Simulation summary

At the ωB97M-V/SMD//B3LYP-D4 level, the Ge–Si oxidation reaction between HO2⁻ and the GeH2F–SiH3 molecular cluster model of SiGe in aqueous solution (3 more waters included explicitly, 1 mol dm⁻³ etchant, oxidation proceeds stepwise) (remark: this method missed its lab check; counts from a minimum that may not be reached; ωB97M-V's barriers for Ge and SiGe are far above those from measured etch rates) shows a gas-phase electronic part of the Gibbs energy barrier at 25 °C of 31.9 kJ/mol, a continuum solvation part of the Gibbs energy barrier at 25 °C of 7.9 kJ/mol, a zero-point part of the Gibbs energy barrier at 25 °C of -3.1 kJ/mol, a thermal enthalpy part of the Gibbs energy barrier at 25 °C of -1.9 kJ/mol and an entropic (-TΔS) part of the Gibbs energy barrier at 25 °C of 2.9 kJ/mol.